DFT results

According to GGA-PBEsol, Ba<sub>3</sub>ZrTi<sub>2</sub>O<sub>9</sub> (space group Pmm2) (pressure: 10 GPa) (remark: doubtful) has a hole effective mass m<sub>h</sub>* harmonically averaged over directions of 1.218 mₑ.
At the r²SCAN level, galena (PbS) (space group Fm-3m) shows a hole effective mass m<sub>h</sub>* harmonically averaged over directions of 0.150 mₑ and a melting point of 1347 K. When it is measured, the hole mass is 0.1 m_e and the melting point is 1119 °C (rocksalt).
At the revPBE level, LaBiAl<sub>2</sub>O<sub>6</sub> (space group P-3m1) shows a hole effective mass m<sub>h</sub>* harmonically averaged over directions of 1.905 mₑ.
At the LDA level, CdZn5Te6 (space group C222) shows a hole effective mass m<sub>h</sub>* harmonically averaged over directions of 0.231 mₑ, a Hill-averaged shear modulus G<sub>H</sub> of 28.47 GPa, a polycrystalline Young's modulus (Hill) of 73.62 GPa, a Poisson's ratio (Voigt–Reuss–Hill average) of 0.293 and a longitudinal sound velocity v<sub>l</sub> (polycrystalline) of 3.825 km s⁻¹.
According to GGA-PBEsol, Pb2HfTiO6 (space group P4mm) has a hole effective mass m<sub>h</sub>* harmonically averaged over directions of 0.537 mₑ.
According to r²SCAN, LuTa<sub>3</sub>O<sub>9</sub> (space group P2<sub>1</sub>/m) ((100) plane strained biaxially by -1.5%) (remark: doubtful) has a hole effective mass m<sub>h</sub>* harmonically averaged over directions of 1.824 mₑ.
According to r2SCAN+rVV10, SrAl<sub>2</sub>HfO<sub>6</sub> (space group R32) (using the BaAl<sub>2</sub>HfO<sub>6</sub> cell parameters) (remark: doubtful) has a hole effective mass m<sub>h</sub>* harmonically averaged over directions of 1.676 mₑ.
According to GGA-PBE, MgHg<sub>2</sub>ZnSe<sub>4</sub> (space group C2) has a hole effective mass m<sub>h</sub>* harmonically averaged over directions of 0.121 mₑ.